First-principles data

reaction Ni(acac)2(g) + 6 HCOOH(g) → Ni(s) + 16 CO(g) + 13 H2(g), acac: acetylacetonate by ωB97M(2) with measured sublimation enthalpies (remark: the same calculation in ωB97M-V missed its lab check) → reaction enthalpy at 298 K 13.57 eV
a-In–Ga–Zn–O with cation ratio In:Ga:Zn = 1:1:2, Zn atom (bonded to 3 O and 1 H; to 4 O without the defect; 1.71 Å from the defect) at an O vacancy holding one H (charge -1; as H on metal; the missing O was bonded to 1 In and 3 Zn; nearest metals Zn at 1.7 Å, In at 1.8 Å, Zn at 2.2 Å, Zn at 2.5 Å and Zn at 3.5 Å) by LAK on r2SCAN geometries (remark: such values missed their lab check; a learned potential made the glass; it may ionize in a larger cell; metals trap two of the electrons, and in HSE06 such forms are almost never as stable as charge +1) → C_Q (e²qQ/h) of ⁶⁷Zn 30.4 MHz
sapphire (alumina), Cuᵢ-Ca_Al complex, charge +1, spin 1/2, about C1 symmetry, nucleus: Ca with 6 O at 2.06 to 2.31 Å, part of the defect, 3.86 Å from the atom with the most spin by hybrid DFT (HSE06) (remark: the isotropic part lacks core polarization) → isotropic ⁴³Ca hyperfine coupling a -0.90 MHz, anisotropic ⁴³Ca hyperfine constant b (A∥ = a + 2b) -0.34 MHz
SiO₂/Si₀.₇₅Ge₀.₂₅(110) interface with the Si₀.₇₅Ge₀.₂₅ strained to Si, Si dangling bond (backed by three Si, a centre of the Pb family) with added SH near the interface, 0.8 Å into the Si0.75Ge0.25 from interface 2 by DFT (r2SCAN) (remark: one site in one model; the site was built around H, so may be tight; a lower structure may be missing; not checked against measurements) → passivation reaction energy (negative if exothermic) exchanging atoms with orthorhombic S8 and H2 molecules (Fermi level at mid-gap of Si0.75Ge0.25) -0.43 eV, passivation energy using H₂S, liberating 1/2 H₂, negative when exothermic, with E_F at gap centre of Si₀.₇₅Ge₀.₂₅ -0.15 eV